* a single Au adatom on one layer of pseudomorphic Au on W(110): r²SCAN+rVV10 (remark: the added element's arrangement is assumed) minimum adatom–Au distance in the ground-state adsorption geometry 2.68 Å, zad − z_top(clean) at the lowest-energy site 2.01 Å, Bader charge at the most stable site -0.14 e, adatom local spin magnetic moment, magnitude, by Hirshfeld analysis at the energetically most favourable site 0.00 μB